CCSD(T)//ωB97X-D3(BJ) run on the gas-phase dissociative ionization e⁻ + PCl2(SH) → PCl2⁺ + SH + 2 e⁻ (remark: not checked against measurements) finished: thermochemical threshold energy at 0 K = 11.20 eV
r2SCAN-D4//ωB97X-D3(BJ) run on gas-phase dissociative electron attachment e⁻ + RhCp(PMe3) → Rh(PMe3) + Cp⁻ (remark: not checked against measurements; a ground state's spin is unsure) finished: thermochemical threshold energy at 0 K = 1.37 eV
PBE0-D3(BJ)//ωB97X-D3(BJ) run on gas-phase ion-pair formation e⁻ + AcOtBu → (CH3)3COCO⁺ (as loosely held pieces) + CH3⁻ + e⁻, parent molecule: tert-butyl acetate (remark: not checked against measurements) finished: thermochemical threshold energy at 0 K = 9.61 eV
B2GP-PLYP-D3(BJ)//ωB97X-D3(BJ) run on the gas-phase dissociative electron attachment e⁻ + SnCl3(NC4H8) → SnCl2(NC4H8) + Cl⁻, ligand: pyrrolidino (remark: not checked against measurements) finished: thermochemical threshold energy at 0 K = -0.39 eV
r2SCAN-D4//ωB97X-D3(BJ) run on process e⁻ + Al(NH2) → Al⁻ + NH2 (DEA, gas phase) (remark: not checked against measurements) finished: thermochemical threshold energy at 0 K = 3.58 eV
ωB97M-V//ωB97X-D3(BJ) run on formation of the CF3CF2CH2⁺/H⁻ ion pair (cation rearranged) in electron collisions with free CF3CF2CH3 molecules, parent molecule: 1,1,1,2,2-pentafluoropropane (remark: not checked against measurements) finished: thermochemical threshold energy at 0 K = 11.75 eV
B2GP-PLYP-D3(BJ)//ωB97X-D3(BJ) run on gas-phase ion-pair formation e⁻ + MoO2(NEt2) → MoO2⁻ + NEt2⁺ (rearranged) + e⁻ (remark: not checked against measurements) finished: thermochemical threshold energy at 0 K = 7.23 eV
B2GP-PLYP-D3(BJ)//ωB97X-D3(BJ) run on formation of a rearranged As(CF3)⁺ ion via e⁻ + AsH(CF3) → As(CF3)⁺ + H + 2e⁻ in the gas phase (remark: not checked against measurements) finished: thermochemical threshold energy at 0 K = 11.47 eV